Q: What does rev-vdW-DF2 give for Al(N(CH3)2)2* on Al/Co-terminated CoAl(110)?
A: The smallest bond length between Al of the adsorbate and Co of the surface is 2.40 angstrom, the nearest-neighbour distance from adsorbate Al to surface Al is 2.61 angstrom, the smallest bond length between N of the adsorbate and Al of the surface is 2.25 angstrom, the Al-N bond length of the adsorbed species is 1.90 angstrom and the C-N bond length of the adsorbed species is 1.47 angstrom.